First-principles data

We ran r²SCAN on TiTaCrCo [F-43m] and found that its volume is 13.8 Å³ per atom.

We ran r²SCAN on Na₂PbO₂ [#60] and found that its mean electron mass is 1.20 electron masses.

We ran r2SCAN+rVV10 on CsMnBi [#129] and found that its field gradient Vzz (Cs) is -0.24 ×10²¹ V/m², its field gradient's asymmetry (Cs) is 0.00, its quadrupole coupling size (Cs) is 0.020 MHz, its highest NQR line (Cs) is 0.004 MHz, its field gradient Vzz (Mn) is 1.53 ×10²¹ V/m² and its field gradient's asymmetry (Mn) is 0.00.

When Ta₂VW₅ [#139] is calculated with r²SCAN, the resistivity times mean free path along worst axis is 8.56 ×10⁻¹⁶ Ω m².

When Y3Mg3PdCuGa [P-6] is calculated with r²SCAN, the plasma frequency is 3.59 eV, the rms Fermi velocity is 3.53 ×10⁵ m/s, the resistivity times mean free path is 15.4 ×10⁻¹⁶ Ω m², the lowest plasma frequency is 2.76 eV, the highest plasma frequency is 4.84 eV and the resistivity times mean free path along best axis is 8.89 ×10⁻¹⁶ Ω m².

When V(SO₄)F [#2] is calculated with r2SCAN+U, the elastic constant (C24) is 23.4 GPa, the elastic constant (C25) is 10.9 GPa, the elastic constant (C26) is 12.9 GPa, the elastic constant (C34) is -0.2 GPa, the elastic constant (C35) is -17.2 GPa and the elastic constant (C36) is 8.8 GPa.

When K₂V(CO₃)(PO₄) [#11] is calculated with r2SCAN+U, the nearest neighbours (C–O) is 1.24 Å, the nearest neighbours (P–O) is 1.53 Å, the nearest neighbours (V–O) is 1.95 Å and the nearest neighbours (K–O) is 2.54 Å.

We ran r²SCAN on Mg₃In [#139] and found that its reflectance (450 nm) is 86 %, its reflectance (550 nm) is 85 %, its reflectance (633 nm) is 87 % and its reflectance (650 nm) is 87 %.

When Rb₄AuOBr [#107] is calculated with r2SCAN+rVV10, the mean Bader basin volume (Rb) is 29.2 Å³, the mean Bader basin volume (Au) is 54.0 Å³, the mean Bader basin volume (O) is 19.3 Å³ and the mean Bader basin volume (Br) is 49.7 Å³.

We ran r²SCAN on Sc2NiIr3 [R-3m] and found that its interband ε2 (0.5 eV) is 94, its interband ε2 (0.75 eV) is 68, its interband ε2 (1 eV) is 47, its interband ε2 (1.25 eV) is 41, its interband ε2 (1.5 eV) is 41 and its interband ε2 (2 eV) is 33.

When Y₈IrIn₃ [#186] is calculated with r²SCAN, the net moment is 0.00 μB per atom.

When V₈Ni [#139] is calculated with r²SCAN, the shear modulus is 58.2 GPa, the Young's modulus is 159 GPa, the Poisson ratio is 0.37, the density is 6.68 g/cm³, the hydrostatic bulk modulus is 200 GPa and the universal anisotropy index is 0.32.